Calculated properties

At the GGA-PBE level, a sheet of ReCrO6 shows a density of states within about 0.4 eV of the Fermi level of 0.218 states/eV per atom, a spin polarisation near the Fermi level of 12.38 % and a largest spin moment on one atom of 0.208 μB. At the r2SCAN meta-GGA level, Zn3MoN4 (Pmn21) shows a hole mass (harmonic mean over directions) of 1.493 m_e. At the GGA-PBEsol level, the (100) silver copper sulfide surface (Cmcm, No. 63) (5.8-Å-thick slab) shows a surface energy of 0.4 J/m². At the SevenNet-0 (machine-learned potential) level, Te2TiO6 (P21/c) shows a volume of 18 Å³ per atom.